| Formula | System | Theory | Remark | Result |
|---|---|---|---|---|
| TiO$_{2}$ with a rutile-type crystal structure | (110) film at -3% biaxial strain, space group Imma, the ideal rutile cell's axes a ≤ b, single domain at 0 K and fixed strain | r2SCAN+rVV10 with PBEsol's Born charges and ε∞ | this method missed its lab check; functionals give different space groups; undoped rutile TiO2 comes out much too soft | smallest principal value of the zero-frequency dielectric tensor 43.5; intermediate principal value of the static permittivity tensor 76.0; largest principal component of the total (electronic + ionic) static dielectric tensor 101 |
| TiO$_{2}$:Ga,Li (rutile, 1 Ga_Ti + 1 Li_i in 8 f.u.) | lowest arrangement found, stress-free, space group P-1, the ideal rutile cell's axes a ≤ b, single domain at 0 K and fixed strain | PBEsol | the same calculation in r2SCAN+rVV10 missed its lab check; a very soft mode makes the permittivity uncertain along one axis; functionals disagree over twofold along one direction; undoped rutile TiO2 comes out much too soft | smallest principal value of the zero-frequency dielectric tensor 135; intermediate principal value of the static permittivity tensor 246; largest principal component of the total (electronic + ionic) static dielectric tensor 680 |
| superlattice of alternating rutile TiO$_{2}$ and SiO$_{2}$ layers in the (001) orientation | 1 and 3 cation planes in turn, stress-free, space group Cmmm, the ideal rutile cell's axes a ≤ b, single domain at 0 K and fixed strain | PBEsol | the same calculation in r2SCAN+rVV10 missed its lab check; undoped rutile TiO2 comes out much too soft | smallest principal value of the zero-frequency dielectric tensor 16.6; intermediate principal value of the static permittivity tensor 20.8; largest principal component of the total (electronic + ionic) static dielectric tensor 34.5 |
| a (001) superlattice of rutile TiO2 and SiO2 | 3 and 1 cation planes in turn, stress-free, space group Amm2, the ideal rutile cell's axes a ≤ b, single domain at 0 K and fixed strain | r2SCAN+rVV10 with PBEsol's Born charges and ε∞ | this method missed its lab check; the cell is polar, so this may be a frozen ferroelectric's response; undoped rutile TiO2 comes out much too soft | smallest principal value of the zero-frequency dielectric tensor 43.3; intermediate principal value of the static permittivity tensor 45.9; largest principal component of the total (electronic + ionic) static dielectric tensor 83.1 |
| anatase TiO2 with 1 Zn for Ti and 1 interstitial Zn in 8 formula units | lowest arrangement found, stress-free, space group P1, the ideal anatase cell's axes a ≤ b, single domain at 0 K and fixed strain | r2SCAN+rVV10 with PBEsol's Born charges and ε∞ | this method missed its lab check; the cell is polar, so this may be a frozen ferroelectric's response | smallest principal value of the zero-frequency dielectric tensor 23.4; intermediate principal value of the static permittivity tensor 40.7; largest principal component of the total (electronic + ionic) static dielectric tensor 62.8 |
| perovskite SrTiO$_{3}$ supercell of 4 formula units with 1 Sr vacancy and 1 O vacancy | lowest arrangement found, stress-free, space group Cm, pseudocubic axes a ≤ b ≤ c, single domain at 0 K and fixed strain | LDA | the same calculation in r2SCAN+rVV10 missed its lab check; a very soft mode makes the permittivity uncertain along one axis; functionals disagree over twofold along one direction; functionals disagree on whether it's polar; the cell is polar, so this may be a frozen ferroelectric's response; omits the quantum motion that keeps real SrTiO3 non-polar | smallest principal value of the zero-frequency dielectric tensor 21.8; intermediate principal value of the static permittivity tensor 38.9; largest principal component of the total (electronic + ionic) static dielectric tensor 410 |
| superlattice of alternating rutile TiO$_{2}$ and SiO$_{2}$ layers in the (100) orientation | 3 and 3 cation planes in turn, stress-free, space group P2/m, the ideal rutile cell's axes, single domain at 0 K and fixed strain | PBEsol | the same calculation in r2SCAN+rVV10 missed its lab check; undoped rutile TiO2 comes out much too soft | smallest principal value of the zero-frequency dielectric tensor 23.0; intermediate principal value of the static permittivity tensor 33.7; largest principal component of the total (electronic + ionic) static dielectric tensor 107 |
| SrTiO$_{3}$ with the perovskite structure | (001) film at -0.5% biaxial strain, space group Cm, pseudocubic axes a ≤ b, single domain at 0 K and fixed strain | PBEsol | the same calculation in r2SCAN+rVV10 missed its lab check; functionals disagree over twofold along one direction; functionals disagree on whether it's polar; the cell is polar, so this may be a frozen ferroelectric's response; its symmetry isn't settled; omits the quantum motion that keeps real SrTiO3 non-polar | smallest principal value of the zero-frequency dielectric tensor 163; intermediate principal value of the static permittivity tensor 620; lower bound on the highest principal static permittivity 3200 |
| rutile-phase TiO$_{2}$ with 1 substitutional Hf on the Ti sublattice per 8-formula-unit supercell | (101) film clamped to the lattice of SnO2, space group P1, the ideal rutile cell's axes, single domain at 0 K and fixed strain | LDA | the same calculation in r2SCAN+rVV10 missed its lab check; for one orientation of the dopants; the cell is polar, so this may be a frozen ferroelectric's response; undoped rutile TiO2 comes out much too soft | smallest principal value of the zero-frequency dielectric tensor 80.0; intermediate principal value of the static permittivity tensor 107; largest principal component of the total (electronic + ionic) static dielectric tensor 187 |
| rutile TiO2 with 1 Sc for Ti and 1 F for O in 8 formula units | lowest arrangement found, stress-free, space group Imm2, the ideal rutile cell's axes a ≤ b, single domain at 0 K and fixed strain | LDA | the same calculation in r2SCAN+rVV10 missed its lab check; undoped rutile TiO2 comes out much too soft | smallest principal value of the zero-frequency dielectric tensor 74.6; intermediate principal value of the static permittivity tensor 88.0; largest principal component of the total (electronic + ionic) static dielectric tensor 114 |
| a (001) superlattice of rutile TiO2 and SnO2 | 3 and 1 cation planes in turn, stress-free, space group Imma, the ideal rutile cell's axes a ≤ b, single domain at 0 K and fixed strain | LDA | the same calculation in r2SCAN+rVV10 missed its lab check; undoped rutile TiO2 comes out much too soft | smallest principal value of the zero-frequency dielectric tensor 38.6; intermediate principal value of the static permittivity tensor 148; largest principal component of the total (electronic + ionic) static dielectric tensor 218 |
| Sr$_{4}$Ti$_{3}$O$_{10}$ in the Ruddlesden-Popper structure | (001) film clamped to the lattice of SrRuO3, space group Cmce, the ideal Ruddlesden-Popper cell's axes a ≤ b, single domain at 0 K and fixed strain | LDA | the same calculation in r2SCAN+rVV10 missed its lab check; functionals disagree on whether it's polar; its symmetry isn't settled | smallest principal value of the zero-frequency dielectric tensor 34.2; intermediate principal value of the static permittivity tensor 330; largest principal component of the total (electronic + ionic) static dielectric tensor 361 |